Simulation summary

formula & symmetry & case & method & remark & result \\
\hline
an extra Y atom in amorphous Si2N2O & - & charge +1, Fermi level at mid-gap, mean over cells' lowest sites & HSE06 on r2SCAN geometries & not checked against measurements; a learned potential made the glass; the guest binds to a flaw of the glass in some cells; the glass settled further in some cells & E$_{sol}$ (ref. free Y atom) -6.58 eV \\
Ti$_{2}$AlC & P6$_{3}$/mmc & interstitial Sn (Sn$_{i}$) & optB86b-vdW on r2SCAN geometries & not checked against measurements; it pushes an atom of Al off its site & solution energy of Sn relative to bulk Sn 0.25 eV \\
TaB$_{2}$ & P6/mmm & substitutional Cr impurity at the Ta site (Cr$_{Ta}$) & RPBE on r2SCAN geometries & not checked against measurements & solution energy of Cr relative to bulk Cr and bulk Ta 0.80 eV \\
Ta & Im$\bar{3}$m & P–vacancy complex, P coordination: 14 Ta, incl. E$_{f}$(vacancy), P source: P2 gas & PBEsol on rescaled r2SCAN geometries & not checked against measurements & energy of solution ΔE$_{sol}$ (ZPE not included) -1.65 eV; dissolution energy with r2SCAN zero-point correction -1.65 eV \\
TiSi$_{2}$ & Cmcm & substitutional Sb impurity at the Si site (Sb$_{Si}$), lowest-energy inequivalent site & PBEsol on r2SCAN geometries & not checked against measurements & solution energy of Sb relative to bulk Sb and bulk Si 1.70 eV \\
IrO$_{2}$ & P4$_{2}$/mnm & I at a vacancy trap on the Ir sublattice, I uptake from HI with H$_{2}$ evolution, at a site bordered by 6 O, counting the cost of creating the vacancy by moving one Ir to its elemental phase & r2SCAN+rVV10 on rescaled r2SCAN geometries & not checked against measurements & energy of solution ΔE$_{sol}$ (ZPE not included) 3.79 eV; dissolution energy with r2SCAN zero-point correction 3.81 eV \\
Nb2N & P-31m & Au on Nb's site, rich limits set by the pure elements or spontaneous vacancies, ignoring other compounds & DFT-r2SCAN & not checked against measurements & defect formation energy of dissolved Au, Nb-rich chemical potentials, bulk Au reference 3.25 eV; defect formation energy of dissolved Au, N-rich chemical potentials, bulk Au reference 1.67 eV \\
W & Pm-3n & interstitial Ag & RPBE on r2SCAN geometries & not checked against measurements & solution energy of Ag relative to bulk Ag 9.23 eV \\
ZrSi$_{2}$ & Cmcm & substitutional Pt impurity at the Zr site (Pt$_{Zr}$), element-rich limits at μ$_{i}$ = μ$_{i}$(pure element) or where a vacancy formation energy reaches zero, other compounds neglected & PBEsol on r2SCAN geometries & not checked against measurements & defect formation energy of dissolved Pt, Zr-rich chemical potentials, bulk Pt reference 2.64 eV; defect formation energy of dissolved Pt, Si-rich chemical potentials, bulk Pt reference 0.36 eV \\
ZrB2 & P6/mmm & Nb on Zr's site & RPBE on r2SCAN geometries & not checked against measurements; may not be converged with the cell's size & solution energy of Nb relative to bulk Nb and bulk Zr 0.81 eV \\
IrAl & Pm$\bar{3}$m & Br at a vacancy trap on the Ir sublattice, Br coordinated by 8 Al and 5 Ir, vacancy formation energy included, Br referenced to Br$_{2}$ gas and removed Ir to elemental Ir & RPBE on rescaled r2SCAN geometries & not checked against measurements; the real crystal is probably full of vacancies, unlike this ideal one & energy of solution ΔE$_{sol}$ (ZPE not included) 5.86 eV; dissolution energy with r2SCAN zero-point correction 5.88 eV \\
VSi$_{2}$ & P6$_{2}$22 & interstitial B (B$_{i}$), lowest-energy site, B coordinated by 4 Si and 4 V, referenced to α-rhombohedral B & DFT-r2SCAN & not checked against measurements & energy of solution ΔE$_{sol}$ (ZPE not included) 1.32 eV \\
WN & Pm$\bar{3}$m & interstitial Pt (Pt$_{i}$) & RPBE on r2SCAN geometries & not checked against measurements; it pushes an atom of W off its site & solution energy of Pt relative to bulk Pt 3.99 eV \\
Pd$_{2}$Si & P$\bar{6}$2m & Cl at a vacancy trap on the Pd sublattice, lowest of the distinct Pd sites, Cl neighbours 6×Pd and 5×Si, host Si off-lattice, vacancy formation energy included, Cl from HCl with H$_{2}$ as by-product, elemental Pd for the removed atom & DFT-r2SCAN & not checked against measurements & energy of solution ΔE$_{sol}$ (ZPE not included) 3.35 eV; ZPE-corrected solution energy 3.33 eV \\
an extra Pt atom in amorphous Si3N4 & - & charge +2, Fermi level at mid-gap, mean over cells' lowest sites & DFT-r2SCAN & not checked against measurements; a learned potential made the glass; the guest binds to a flaw of the glass in some cells & solution energy relative to bulk Pt 3.55 eV; E$_{sol}$ (ref. free Pt atom) -2.12 eV \\
Mo$_{3}$Al & Pm$\bar{3}$n & P at a vacancy trap on the Mo sublattice, P with 11 Mo and 1 Al neighbors, one Al leaving its site to form the antisite Al_Mo, incl. vacancy formation, μ_P from P2(g), μ_Mo from pure Mo & PBEsol on rescaled r2SCAN geometries & not checked against measurements & energy of solution ΔE$_{sol}$ (ZPE not included) -0.49 eV; dissolution energy with r2SCAN zero-point correction -0.48 eV \\
BSG (Si$_{30}$B$_{8}$O$_{72}$, B:Si = 4:15) & - & one HF molecule, most stable location in one simulation box, center-to-nearest-atom distance in undisturbed glass: 2.64 Å, shortest contact: H···O 1.69 Å & PBE0-D3(BJ) on r2SCAN+rVV10 geometries & not checked against measurements; the glass is a bond-switching model & energy of solution from the gas phase (negative if energetically favourable) -0.45 eV \\
amorphous Sc2O3 & - & one triplet O2 molecule, at one cell's lowest site, centred 1.09 Å from the nearest atom of the undisturbed glass, closest contact O to Sc 2.15 Å & PBE0-D3(BJ) on r2SCAN+rVV10 geometries & not checked against measurements; a learned potential made the glass; bonds of the glass change; the search can miss sites where the gas takes an electron or reacts; the gas is partly an ion, which semilocal DFT favours; some of the gas's spin passes to the glass & energy of solution from the gas phase (negative if energetically favourable) 2.15 eV \\
interstitially incorporated Y in amorphous Si$_{3}$N$_{4}$ & - & charge state q = +3, electron chemical potential at midgap, average over the cells' most stable sites & r2SCAN+rVV10 on r2SCAN geometries & not checked against measurements; a learned potential made the glass; the guest binds to a flaw of the glass in some cells; the glass settled further in some cells & solution energy relative to bulk Y -0.48 eV \\
MoP & P-6m2 & interstitial Ag & optB86b-vdW on r2SCAN geometries & not checked against measurements & solution energy of Ag relative to bulk Ag 7.26 eV \\
Nb & Im-3m & interstitial Zn & DFT-r2SCAN & not checked against measurements & solution energy of Zn relative to bulk Zn 2.78 eV \\
interstitially incorporated Al in amorphous La$_{2}$Hf$_{2}$O$_{7}$ & - & charge state q = +3, electron chemical potential at midgap, average over the cells' most stable sites & DD-PBE0 on r2SCAN geometries & not checked against measurements; a learned potential made the glass & E$_{sol}$ (ref. free Al atom) -7.37 eV \\
NiSi$_{2}$ & Fm$\bar{3}$m & substitutional K impurity at the Si site (K$_{Si}$) & PBEsol on r2SCAN geometries & not checked against measurements & solution energy of K relative to bulk K and bulk Si 4.41 eV \\
RhSi & Pnma & substitutional Y impurity at the Rh site (Y$_{Rh}$) & RPBE on r2SCAN geometries & not checked against measurements; may not be converged with the cell's size & solution energy of Y relative to bulk Y and bulk Rh 2.50 eV \\
Ru$_{2}$Al$_{3}$ & I4/mmm & interstitial S (S$_{i}$), energetically preferred site, S with 2 Al and 4 Ru neighbors, referenced to S$_{2}$ gas & DFT-r2SCAN & not checked against measurements & energy of solution ΔE$_{sol}$ (ZPE not included) 1.66 eV; ZPE-corrected solution energy 1.71 eV \\
HfC & Fm-3m & interstitial Co & optB86b-vdW on r2SCAN geometries & not checked against measurements & solution energy of Co relative to bulk Co 5.79 eV \\
Mo$_{3}$Si & Pm$\bar{3}$n & substitutional Pd impurity at the Mo site (Pd$_{Mo}$), element-rich limits at μ$_{i}$ = μ$_{i}$(pure element) or where a vacancy formation energy reaches zero, other compounds neglected & RPBE on r2SCAN geometries & not checked against measurements & defect formation energy of dissolved Pd, Mo-rich chemical potentials, bulk Pd reference 1.37 eV; defect formation energy of dissolved Pd, Si-rich chemical potentials, bulk Pd reference 0.96 eV \\
Ti$_{2}$N & P4$_{2}$/mnm & substitutional La impurity at the Ti site (La$_{Ti}$) & PBEsol on r2SCAN geometries & not checked against measurements & solution energy of La relative to bulk La and bulk Ti 4.26 eV \\
ScAl & Pm-3m & Hf on Al's site & DFT-r2SCAN & not checked against measurements & solution energy of Hf relative to bulk Hf and bulk Al 0.85 eV \\
RhAl & Pm$\bar{3}$m & interstitial Br (Br$_{i}$), energetically preferred site, Br with 2 Al and 4 Rh neighbors, referenced to Br$_{2}$ gas & PBEsol on rescaled r2SCAN geometries & not checked against measurements; the small cell strains the interstitial, raising its energy & energy of solution ΔE$_{sol}$ (ZPE not included) 8.74 eV; dissolution energy with r2SCAN zero-point correction 8.78 eV \\
additional Mg atom in BPSG containing three B and two P atoms for every 14 Si atoms & - & total cell charge 0, mean over cells of the lowest-energy site & DFT-r2SCAN & not checked against measurements; the glass is a bond-switching model & solution energy relative to bulk Mg -1.77 eV; E$_{sol}$ (ref. free Mg atom) -3.48 eV \\
Zr$_{2}$Al$_{2}$O$_{7}$ glass & - & one triplet O2 molecule, most stable location in one simulation box, center-to-nearest-atom distance in undisturbed glass: 2.56 Å, shortest contact: O···Al 2.24 Å & rev-vdW-DF2 on r2SCAN+rVV10 geometries & not checked against measurements; a learned potential made the glass; the search can miss sites where the gas takes an electron or reacts & energy of solution from the gas phase (negative if energetically favourable) 0.88 eV \\